Computed values

beta-SiC, Ga_{C} defect / r2SCAN with HSE06 band edges (remark: a charge may not be stable; this method missed its lab check) / max. stable charge state q: 3 e
α-Si3N4 in P31c, Hf on Si's site, on the 6c site with 4 N neighbours at a mean 1.74 Å / r2SCAN with HSE06 band edges (remark: a further charge may be stable) / max. stable charge state q: 0.00 e
Mo_Zr in free-standing monolayer 1T-ZrS2 / HSE06 (remark: a charge is only barely stable) / upper limit of the stable charge-state range: 2 e / smallest stable q (signed): -1 e
alpha-Ga2O3 in R-3c, Ag on Ga's site / DD-RSH-CAM / max. stable charge state q: 2 e / lowest value of q among the stable charge states: -2 e